{"compound": "tetragonal (P42/nmc) HfO2 with Al on 12.5% of the cation sites and Mo on 6.25% of the cation sites", "system": "stress-free, one quasi-random Hf26Al4Mo2O64 cell", "method": "HSE06", "remark": "the same calculation in r2SCAN+rVV10 missed its lab check; the tetragonal cell is distorted, and is tetragonal only on average", "one third of the trace of the static dielectric tensor at fixed strain": 27.4, "smallest principal component of the clamped static dielectric tensor": 17.7, "middle eigenvalue of the static dielectric tensor at fixed strain": 28.9, "largest principal static dielectric constant at fixed strain": 35.5}
{"compound": "Ca-doped tetragonal (P42/nmc) Hf₀.₇₅Zr₀.₂₅O₂ with Ca on 3.12% of cation sites and compensating vacancies on 1.56% of O sites", "system": "stress-free, one quasi-random Hf23Zr8CaO63 cell", "method": "r2SCAN+rVV10", "remark": "this method missed its lab check; linear only in small fields; functionals disagree widely", "one third of the trace of the static dielectric tensor at fixed strain": 59.6, "smallest principal component of the clamped static dielectric tensor": 19.3, "middle eigenvalue of the static dielectric tensor at fixed strain": 75.4, "largest principal static dielectric constant at fixed strain": 84.0}
{"compound": "monoclinic (P21/c) ZrO2 with Ge on 3.12% of the cation sites and Sn on 3.12% of the cation sites", "system": "stress-free, one quasi-random Zr30GeSnO64 cell", "method": "LDA", "one third of the trace of the static dielectric tensor at fixed strain": 19.4, "smallest principal component of the clamped static dielectric tensor": 16.0, "middle eigenvalue of the static dielectric tensor at fixed strain": 20.0, "largest principal static dielectric constant at fixed strain": 22.2}
{"compound": "16-formula-unit anatase TiO₂ cell containing 1 substitutional Y_Ti and 1 interstitial Li_i", "system": "lowest arrangement found, stress-free, space group P1, the ideal anatase cell's axes a ≤ b, single domain at 0 K and fixed strain", "method": "r2SCAN+rVV10 with PBEsol's Born charges and ε∞", "remark": "this method missed its lab check; the cell is polar, so this may be a frozen ferroelectric's response", "orientationally averaged static dielectric constant": 49.1, "ε_a(0)": 56.7, "static relative permittivity along the b axis": 63.3, "zero-frequency relative permittivity for E ∥ c": 27.3}
{"compound": "P21/c monoclinic phase of Hf₀.₅Zr₀.₅O₂ with La dopants on 9.38% of cation sites and P co-dopants on 9.38%", "system": "stress-free, one quasi-random Hf13Zr13La3P3O64 cell", "method": "LDA", "one third of the trace of the static dielectric tensor at fixed strain": 20.7, "smallest principal component of the clamped static dielectric tensor": 17.8, "middle eigenvalue of the static dielectric tensor at fixed strain": 19.4, "largest principal static dielectric constant at fixed strain": 24.9}
{"compound": "monoclinic (P21/c) Hf0.5Zr0.5O2 with Sr on 6.25% of the cation sites and W on 6.25% of the cation sites", "system": "stress-free, one quasi-random Hf14Zr14Sr2W2O64 cell", "method": "r2SCAN", "one third of the trace of the static dielectric tensor at fixed strain": 21.5, "smallest principal component of the clamped static dielectric tensor": 17.2, "middle eigenvalue of the static dielectric tensor at fixed strain": 22.4, "largest principal static dielectric constant at fixed strain": 24.8}
{"compound": "Pr-doped tetragonal (P42/nmc) Hf₀.₅Zr₀.₅O₂ with Pr on 12.5% of cation sites and compensating vacancies on 3.12% of O sites", "system": "stress-free, one quasi-random Hf14Zr14Pr4O62 cell", "method": "PBEsol", "remark": "the same calculation in r2SCAN+rVV10 missed its lab check; the tetragonal cell is distorted, and is tetragonal only on average", "one third of the trace of the static dielectric tensor at fixed strain": 39.3, "smallest principal component of the clamped static dielectric tensor": 27.3, "middle eigenvalue of the static dielectric tensor at fixed strain": 39.5, "largest principal static dielectric constant at fixed strain": 51.2}
{"compound": "Y+W co-substituted Hf₀.₅Zr₀.₅O₂ with the tetragonal P42/nmc structure (cation-site fractions: 6.25% Y, 3.12% W)", "system": "stress-free, one quasi-random Zr15Hf14Y2WO64 cell", "method": "PBEsol", "remark": "the same calculation in r2SCAN+rVV10 missed its lab check", "one third of the trace of the static dielectric tensor at fixed strain": 45.6, "smallest principal component of the clamped static dielectric tensor": 23.2, "middle eigenvalue of the static dielectric tensor at fixed strain": 47.7, "largest principal static dielectric constant at fixed strain": 65.9}
{"compound": "rock-salt MgO with 1 Sc on Mg sites and 1 N on O sites in a 16-formula-unit supercell", "system": "lowest arrangement found, stress-free, space group I4mm, pseudocubic axes a ≤ b ≤ c, single domain at 0 K and fixed strain", "method": "LDA", "remark": "the same calculation in r2SCAN+rVV10 missed its lab check; r2SCAN+rVV10 misses the rise in permittivity seen in real (Be,Mg)O films", "orientationally averaged static dielectric constant": 10.7, "ε_a(0)": 10.6, "static relative permittivity along the b axis": 10.6, "zero-frequency relative permittivity for E ∥ c": 10.9}
{"compound": "Tm-doped tetragonal (P42/nmc) HfO₂ with Tm on 6.25% of cation sites and compensating vacancies on 1.56% of O sites", "system": "stress-free, one quasi-random Hf30Tm2O63 cell", "method": "HSE06", "remark": "the same calculation in r2SCAN+rVV10 missed its lab check; the tetragonal cell is distorted, and is tetragonal only on average; linear only in small fields; functionals disagree widely", "one third of the trace of the static dielectric tensor at fixed strain": 35.9, "smallest principal component of the clamped static dielectric tensor": 20.4, "middle eigenvalue of the static dielectric tensor at fixed strain": 37.8, "largest principal static dielectric constant at fixed strain": 49.7}
{"compound": "perovskite-type SrTiO₃/CaTiO₃ superlattice with (110) interfaces", "system": "2 and 2 cation planes in turn, stress-free, space group P-1, pseudocubic axes a ≤ b, single domain at 0 K and fixed strain", "method": "r2SCAN+rVV10 with PBEsol's Born charges and ε∞", "remark": "this method missed its lab check; a very soft mode makes the permittivity uncertain normal to the layers; functionals disagree over twofold along one direction; omits the quantum motion that keeps real SrTiO3 non-polar", "orientationally averaged static dielectric constant": 491, "out-of-plane static dielectric constant": 680, "ε_a(0)": 530, "static relative permittivity along the b axis": 730, "zero-frequency relative permittivity for E ∥ c": 215}
{"compound": "Zn,Mo-codoped polar orthorhombic ZrO₂ (Pca2₁) with 6.25% Zn and 6.25% Mo on the cation sites", "system": "stress-free, one quasi-random Zr28Zn2Mo2O64 cell", "method": "r2SCAN", "one third of the trace of the static dielectric tensor at fixed strain": 30.7, "clamped static relative permittivity along a (long axis)": 22.8, "ε_22(0), electronic plus ionic, at fixed strain": 32.9, "static dielectric constant along the polar c axis at fixed strain": 36.5}